Computed values

Compound; System; Functional; Remark; Result
amorphous InGaO_x (In/Ga = 2/1); "O atom (bonded to 1 In and 2 Ga; 1.82 Å from the defect) at interstitial H (charge +1; as a hydroxyl; nearest metals Ga at 2.4 Å, In at 2.6 Å, Ga at 2.8 Å, Ga at 2.9 Å and In at 3.0 Å)"; r2SCAN; "such values missed their lab check; a learned potential made the glass"; "quadrupole coupling C_Q of ¹⁷O 5.04 MHz; field-gradient asymmetry η 0.81"
amorphous InGaO_x (In/Ga = 1/1); "O atom (bonded to 3 Ga; 3.07 Å from the defect) at an O vacancy (charge +2; the missing O was bonded to 3 Ga; nearest metals Ga at 2.2 Å, Ga at 2.2 Å, Ga at 2.8 Å, Ga at 2.9 Å and Ga at 3.5 Å)"; HSE06 on r2SCAN geometries; "such values missed their lab check; a learned potential made the glass"; quadrupole coupling C_Q of ¹⁷O 6.48 MHz